Simulation summary

TaGa intermetallic (space group Cmcm) by DFT-r2SCAN -> ΔEf -0.3 eV per atom
HgIn4As4Se (space group R3m) by r2SCANh -> ΔEf -0.4 eV per atom
Tl2MoOF5 (space group I4mm) by HSE06+D3 -> ΔEf -2.2 eV per atom
Li2MnBr6 (lithium manganese bromide) (space group R-3) by r2SCAN+rVV10 -> ΔEf -1.2 eV per atom